| Compound | Symmetry | System | Method | Unit-cell parameter a [Å] | Unit-cell parameter c [Å] | Density [g/cm^3] | Average nearest-neighbor distance ⟨dNN⟩ [Å] | Minimum distance from P to its nearest neighbors [Å] | d_max from P to its first coordination shell [Å] |
|---|---|---|---|---|---|---|---|---|---|
| InAlPSb | R3m | +3% biaxial strain in the (0001) plane | GGA-PBE | 4.387 | 20.97 | 4.198 | 2.610 | 2.582 | 2.603 |